First-principles data

At the a learned potential, which relaxed it where DFT didn't level, BaReO4 (barium rhenium oxide) in No. 88 shows a MLIP-relaxed volume of 16.66 Å3/atom, a formation energy of the structure optimised solely with a machine-learnt potential of -2.266 eV atom⁻¹ and a ML-potential energy above competing phases at the potential's own optimised structure of 50 meV per atom.